rev-vdW-DF2 predicts that the reaction SiBr2Cl2* → SiBrCl2* + Br* on Si-terminated C54-TiSi2(111) has a r(Si···Br) of the scissile bond in the transition structure of 2.43 Å, a ν‡ (magnitude of the imaginary frequency, fixed slab) of 71 1/cm, a net atomic Bader charges summed over the adsorbate in the transition state of -0.33 e and a ZPE difference between transition state and initial state of -0.03 eV.